DFT results

[r2SCAN] TaMo, (010)-oriented film, about 14 Å thick ({110} on the underlying cubic axes): work function = 4.7 eV
[r2SCAN] AlTaCSi(11-20) slab (R3m, #160), 6.1 Å film: work function = 4.1 eV
[LDA] 3R-ZnIn2S4, two-dimensional crystal, 1 layer (remark: doubtful): work function = 6.9 eV
[PBEsol] Cs2LiVS4(100) slab (Fddd, #70), 4.4 Å film: work function = 3.7 eV